## BiAsSeTe2 (#160), keeping the BiSbSeTe2 lattice
PBE+D3(BJ) results
mean distance to the nearest neighbour: 2.961 Å
mean distance from the As site to its 6 nearest neighbours: 2.902 Å

## PbZnF4 (#65), keeping the CdZnF4 lattice
LDA results
mean distance to the nearest neighbour: 1.965 Å
mean distance from the Pb site to its 6 nearest neighbours: 2.274 Å

## Ba3ZrTi2O9 (#25), under +2.25% shear between [010] and [100]
PBE results
remark: doubtful: the cell may not be fully relaxed
mean distance to the nearest neighbour: 2.129 Å
shortest distance from Ti to its first shell of neighbours: 1.811 Å
longest distance from Ti to its first shell of neighbours: 2.062 Å

## vanadium dioxyfluoride (#123), keeping the NbO2F lattice
r2SCAN results
mean distance to the nearest neighbour: 1.956 Å
mean distance from the V site to its 6 nearest neighbours: 1.966 Å

## Al4Sb3N (#215), keeping the Ga4Sb3N lattice
r2SCAN results
mean distance to the nearest neighbour: 2.267 Å
mean distance from the Al site to its first shell of neighbours: 2.025 Å

## Co9Ag2Cu (#6), under +1.5% shear between [100] and [010]
PBEsol results
mean distance to the nearest neighbour: 2.417 Å
shortest distance from Cu to its first shell of neighbours: 2.426 Å
longest distance from Cu to its first shell of neighbours: 2.823 Å

## LiAg3O2 (Ibam), +2.25% shear strain between [010] and [001]
PBEsol results
mean distance to the nearest neighbour: 2.048 Å
shortest distance from Ag to its first shell of neighbours: 2.091 Å
longest distance from Ag to its first shell of neighbours: 2.115 Å

## Hf2Au3Ga3 (#38), -2.4% strain along the [001] axis, no transverse cell relaxation
PBEsol results
mean distance to the nearest neighbour: 2.797 Å
shortest distance from Ga to its first shell of neighbours: 2.785 Å
longest distance from Ga to its first shell of neighbours: 3.152 Å

## NbMo2CN2 (P-6m2), +1% biaxial strain in the (11-20) plane, other dimensions held
PBEsol results
mean distance to the nearest neighbour: 2.192 Å
shortest distance from Mo to its first shell of neighbours: 2.185 Å
longest distance from Mo to its first shell of neighbours: 2.194 Å

## TiPtS3Se, 2D sheet, keeping the SnPtS3Se lattice
PBE results
mean distance to the nearest neighbour: 2.423 Å
height between the outermost atoms: 2.795 Å
mean distance from the Ti site to its 6 nearest neighbours: 2.532 Å

## GeSe, sheet, +0.75% biaxial strain in its plane
PBEsol results
mean distance to the nearest neighbour: 2.502 Å
height between the outermost atoms: 2.624 Å
shortest distance from Se to its first shell of neighbours: 2.502 Å
longest distance from Se to its first shell of neighbours: 2.669 Å

## zinc tin arsenide (#115), keeping the ZnSnP2 lattice
PBE results
mean distance to the nearest neighbour: 2.428 Å
mean distance from the As site to its 4 nearest neighbours: 2.474 Å

## ordered Cd0.25Zn0.75O (#8), (100) in-plane biaxial strain of +2%, no out-of-plane cell relaxation
PBEsol results
mean distance to the nearest neighbour: 2.017 Å
shortest distance from Cd to its first shell of neighbours: 2.172 Å
longest distance from Cd to its first shell of neighbours: 2.221 Å

## Hf3NbN4 (#12), (010) in-plane biaxial strain of +2.4%, no out-of-plane cell relaxation
PBEsol results
mean distance to the nearest neighbour: 2.246 Å
shortest distance from N to its first shell of neighbours: 2.234 Å
longest distance from N to its first shell of neighbours: 2.349 Å

## GeSi2N4 (#6), under +1.12% shear between [001] and [010]
PBEsol results
mean distance to the nearest neighbour: 1.749 Å
shortest distance from Si to its first shell of neighbours: 1.724 Å
longest distance from Si to its first shell of neighbours: 1.765 Å

## zinc indium selenide (#82), (001) in-plane biaxial strain of +2%, no out-of-plane cell relaxation
PBE results
mean distance to the nearest neighbour: 2.560 Å
shortest distance from In to its first shell of neighbours: 2.648 Å
longest distance from In to its first shell of neighbours: 2.656 Å

## SnZnPCl, 2D sheet
PBE results
mean distance to the nearest neighbour: 2.593 Å
height between the outermost atoms: 4.082 Å
lattice constant a: 4.246 Å
mean distance from the Sn site to its 4 nearest neighbours: 2.765 Å

## ordered Hf0.25Zr0.75Si (#6), under +2.4% shear between [100] and [010]
PBEsol results
mean distance to the nearest neighbour: 2.563 Å
shortest distance from Zr to its first shell of neighbours: 2.698 Å
longest distance from Zr to its first shell of neighbours: 2.900 Å

## Ni2PdSn (#225), keeping the Ni2AuSn lattice
PBE results
mean distance to the nearest neighbour: 2.687 Å
mean distance from the Pd site to its 8 nearest neighbours: 2.687 Å

## zirconium diselenide, 2D sheet
PBEsol results
mean distance to the nearest neighbour: 2.673 Å
height between the outermost atoms: 3.160 Å
lattice constant a: 3.734 Å
mean distance from the Zr site to its 6 nearest neighbours: 2.673 Å

## MnAs2FeO6 (#146), keeping the MnSb2FeO6 lattice
PBE results
mean distance to the nearest neighbour: 1.873 Å
mean distance from the As site to its 3 nearest neighbours: 1.857 Å

## ScBi2FeO6 (#146), (0001) in-plane biaxial strain of +2%, no out-of-plane cell relaxation
PBE results
mean distance to the nearest neighbour: 2.073 Å
shortest distance from Fe to its first shell of neighbours: 1.989 Å
longest distance from Fe to its first shell of neighbours: 2.244 Å

## PtPdCo2Si4 (#6), -3% strain along the [010] axis, no transverse cell relaxation
PBE results
mean distance to the nearest neighbour: 2.308 Å
shortest distance from Pt to its first shell of neighbours: 2.421 Å
longest distance from Pt to its first shell of neighbours: 2.891 Å

## ordered Mg0.5Zn0.5O (#156), (0001) in-plane biaxial strain of +1.5%, no out-of-plane cell relaxation
LDA results
mean distance to the nearest neighbour: 1.972 Å
shortest distance from Zn to its first shell of neighbours: 1.973 Å
longest distance from Zn to its first shell of neighbours: 1.980 Å

## ordered Zr2AlSb0.5P0.5 (#6), (001) in-plane biaxial strain of +3%, no out-of-plane cell relaxation
PBEsol results
mean distance to the nearest neighbour: 2.729 Å
shortest distance from P to its first shell of neighbours: 2.586 Å
longest distance from P to its first shell of neighbours: 3.031 Å

## Sr2ZrRuO6 (#87), (001) in-plane biaxial strain of +4.5%, no out-of-plane cell relaxation
r2SCAN results
mean distance to the nearest neighbour: 2.183 Å
shortest distance from Ru to its first shell of neighbours: 1.974 Å
longest distance from Ru to its first shell of neighbours: 2.069 Å

## ScGaN2 (R-3m), on the lattice of ScInN2
PBEsol results
mean distance to the nearest neighbour: 2.272 Å
mean distance from the Ga site to its 6 nearest neighbours: 2.262 Å

## VWO4 (I-4m2)
r2SCAN results
mean distance to the nearest neighbour: 1.935 Å
lattice constant a: 3.870 Å
lattice constant c: 8.265 Å
mean distance from the V site to its 6 nearest neighbours: 1.974 Å

## ScZnInO4 (R3m), +1.5% shear strain between [0001] and [1-100]
PBE results
mean distance to the nearest neighbour: 2.054 Å
shortest distance from O to its first shell of neighbours: 1.985 Å
longest distance from O to its first shell of neighbours: 2.263 Å

## Ni4Au3Ag2Sn3 (#164), keeping the Pd4Au3Ag2Sn3 lattice
PBEsol results
mean distance to the nearest neighbour: 2.681 Å
mean distance from the Ni site to its first shell of neighbours: 2.882 Å

## beta-tridymite silicon dioxide (#194), (0001) in-plane biaxial strain of +2.4%, no out-of-plane cell relaxation
PBEsol results
mean distance to the nearest neighbour: 1.633 Å
shortest distance from Si to its first shell of neighbours: 1.626 Å
longest distance from Si to its first shell of neighbours: 1.639 Å

## ordered Sn0.5Ge0.5Se2, 2D sheet
PBEsol results
mean distance to the nearest neighbour: 2.591 Å
height between the outermost atoms: 3.123 Å
lattice constant a: 3.686 Å
lattice constant b: 6.398 Å
mean distance from the Se site to its 3 nearest neighbours: 2.632 Å